Simulation summary

Crystal  Space group  Method  Density of electronic states g(E) within roughly 0.2 eV on either side of the Fermi level [states/eV per atom]  Spin polarisation near the Fermi level [%]  Highest spin moment of any atom [μB]
Co2Ag2AlBi  P3m1  LDA  1.179  -63.58  1.291